With transition-state theory on ωB97M-V//r²SCAN+rVV10, we obtain for the reaction [C8H17O3P]H* + MoO2Cl2 → [C8H17O3P]MoO2Cl* + HCl at a full inhibitor layer of octylphosphonic acid (bound by OctPO3H2 + OH* → PC8H18O3* + H2O; 4.1 per nm²) on amorphous SiO2 with 4.1 OH per nm² (1.45 nm² cell, gas at 10 Pa) (remark: not checked against measurements; a chelated product may be lower; an unconfirmed saddle; one patch of a glass that a learned potential made; the slab has a lower form; with estimated vibrations) a log10 of the reverse rate constant in s⁻¹ (400 °C) of 10.9.
Calculations on the reaction N-H* + Ru(EtCp)2 → N-Ru(EtCp)* + EtCpH (Ru(EtCp)2 = bis(ethylcyclopentadienyl)ruthenium) at a full inhibitor layer of pinacolborane (bound by HBpin + H* → BC6H12O2* + H2; 1.7 per nm²), less one molecule per cell, on amorphous Si3N4 with 4.3 NH2 and 4.3 NH per 100 Å² of surface (1.16 nm² surface unit cell) with ωB97M-V//r²SCAN+rVV10 (remark: not checked against measurements; its edge-sharing tetrahedra may be unusually reactive; one patch of a glass that a learned potential made; the slab has a lower form) yield a transition-state energy (relative to the separated reactants) of 1.61 eV, an activation barrier (from the adsorbed state) of 2.91 eV, a shift of the transition-state energy by the inhibitor (inhibited less uninhibited surface, each at its best site) of -0.38 eV, a reaction energy (from the separated reactants to the adsorbed products) of 1.13 eV and a reaction energy (from the separated reactants to the separated products) of 2.08 eV.
Calculations on the reaction N-H* + Ru(tmm)(CO)3 → N-Ru(CO)3(tmm·H)* (Ru(tmm)(CO)3 = tricarbonyl(trimethylenemethane)ruthenium) on NH2/H-terminated Si(100)-(2×1) (one of each per dimer, all NH2 on the same side of the dimer row) (1.18 nm² surface unit cell) with ωB97M-V//r²SCAN+rVV10 (remark: r2SCAN+rVV10 missed its lab check on barriers; the saddle may be that of another motion) yield an activation barrier (from the adsorbed state) of 1.30 eV and a transition-state energy (relative to the separated reactants) of 0.76 eV.
With rev-vdW-DF2//r²SCAN+rVV10, we obtain for HfCl4 adsorbed on a full inhibitor layer of p-toluidine (bound by toluidine → C7H8N* + ½ H2; 4.0 per nm²), less one molecule per cell, on bare (111) face of copper (1.48 nm² surface unit cell) (remark: not checked against measurements; it binds more strongly between the inhibitors) a molecular adsorption energy (negative if bound) of -0.44 eV.
With r²SCAN+rVV10, we obtain for the reaction O-H* + Ru(tmm)(CO)3 → O-Ru(CO)3(tmm·H)* (Ru(tmm)(CO)3 = tricarbonyl(trimethylenemethane)ruthenium) on hydroxylated (-111) surface of monoclinic HfO2 with terminal and bridging OH coverages of 2.3 and 2.3 nm⁻², respectively (1.31 nm² surface unit cell) (remark: not checked against measurements; includes a surface proton's move; the reference surface relaxed to a lower form; the surface rearranged as it relaxed) a reaction energy (from the separated reactants to the adsorbed products) of -0.57 eV.
Calculations on the reaction Ru(PhEt)(Et-chd) → C16H21Ru* + H* (by C-H scission, and then H2O leaves to the gas, taking the surface's OH with it; Ru(PhEt)(Et-chd) = (1-ethyl-1,4-cyclohexadiene)(ethylbenzene)ruthenium) on native oxide of Co metal (wurtzite CoO(0001) model, 5.7 bridging OH groups per nm²) (1.40 nm² slab cell, gas phase at 10 Pa) with transition-state theory on HSE06-D3(BJ)//r²SCAN+rVV10 (remark: r2SCAN+rVV10 missed its lab check on sticking probabilities; a lower path may exist; crowded by its periodic images; with estimated vibrations) yield a log10 of the rate constant of the reaction from the adsorbed state in s⁻¹ (250 °C) of 1.1.
With r²SCAN+rVV10, we obtain for the reaction MoO2(acac)2 → C10H13MoO6* + H* (by C-H scission; MoO2(acac)2 = bis(acetylacetonato)dioxomolybdenum) at a full inhibitor layer of butanethiol (bound by BuSH → C4H9S* + ½ H2; 6.1 per nm²), less one molecule per cell, on bare (110) face of tungsten (1.48 nm² surface unit cell) (remark: an unconfirmed saddle; the reference layer relaxed to a lower form) a Bader charge of the reacting W atom at the transition state of 0.27 e, a Bader charge of the reacting C atom at the transition state of -0.27 e and a Bader charge of the reacting H atom at the transition state of -0.18 e.
With optB88-vdW//r²SCAN+rVV10, we obtain for the reaction MoO2Cl2 → MoO2Cl* + Cl* at a full inhibitor layer of tris(dimethylamino)(methyl)silane (bound by SiMe(NMe2)3 → SiC5H15N2* + C2H6N*; 1.3 per nm²), less one molecule per cell, on bare (110) face of molybdenum (1.54 nm² surface unit cell) (remark: not checked against measurements) a reaction energy (from the separated reactants to the adsorbed products) of -4.93 eV.